| formula | symmetry | case | theory | calculated direct band gap [eV] |
|---|---|---|---|---|
| CaPbWO6 | P312 | on the lattice of SrPbWO6 | HSE06 hybrid DFT | 2.869 |
| CsCd2BO3BrCl | R3 | - | HSE06 hybrid DFT | 4.729 |